Computed values

amorphous InGaZnO<sub>4</sub>, O atom (bonded to 2 In and 1 Zn; to 2 In and 2 Zn without the defect; 3.07 Å from the defect) at an O vacancy (charge 0; the missing O was bonded to 1 In, 1 Ga and 2 Zn; nearest metals Ga at 1.7 Å, Zn at 1.8 Å, Zn at 2.3 Å, In at 2.4 Å and Zn at 3.2 Å)
functional: r2SCAN
remark: such values missed their lab check; a learned potential made the glass
¹⁷O C_Q: 4.81 MHz
asymmetry parameter η of the electric field gradient tensor: 0.15